* the first transition state in the aqueous cleavage of the Si-Si bond of SiH2(OH)-SiH2PH2 (a cluster model of phosphorus-doped silicon) by HF, 3 further explicit waters, etchant at 1 mol/L, associative path; at this point: Si-F forms and H transfer: B3LYP-D4/C-PCM internuclear distance of the scissile Si–Si bond to the leaving group 2.346 Å, magnitude of the unstable-mode frequency 148 cm^-1, r(Si–F, forming) 2.141 Å, entering group–reaction centre–leaving group angle 81 °
* pyrrole adsorbed on bare θ-TaN(0001), ending in Ta, not dissociated, surface concentration 1.12E14 cm-2: vdW-DF2 (remark: the surface is metastable, as it has a lower form) closest bonding distance of adsorbate C to surface Ta 2.18 Å